DFT results

Compound	System	Functional	Remark	¹⁷O quadrupole coupling C_Q (eQV_zz/h) [MHz]
InGaZnO4 in a low-density amorphous state at 5.24 g/cm³	O atom (bonded to 2 Ga and 1 Zn; 2.78 Å from the defect) at interstitial H (charge -1; as H on metal; nearest metals Zn at 1.7 Å, Zn at 1.8 Å, Ga at 3.3 Å, In at 3.5 Å and In at 3.6 Å)	LAK on r²SCAN geometries	such values missed their lab check; a learned potential made the glass; usually not the lowest form at this charge; includes a lasting rearrangement of the glass	4.56